Simulation summary

Q: What does r2SCAN+rVV10 give for yttrium and molybdenum co-doped tetragonal-phase ZrO2 (P42/nmc), at 6.25% and 3.12% of cation sites, respectively (stress-free, Zr29Y2MoO64 SQS supercell, one configuration)?
A: The average Bader charge of Y is 2.26 e, the average Bader charge of Zr is 2.70 e, the average Bader charge of Mo is 2.81 e and the average Bader charge of O is -1.34 e.

Task: estimate the r2SCAN+rVV10 result for the P21/c monoclinic phase of HfO2 with Y dopants on 6.25% of cation sites and W co-dopants on 3.12% (stress-free, Hf29Y2WO64 SQS supercell, one configuration).
Answer: average Bader charge of Y 2.24 e, average Bader charge of Hf 2.72 e, average Bader charge of W 3.13 e and average Bader charge of O -1.35 e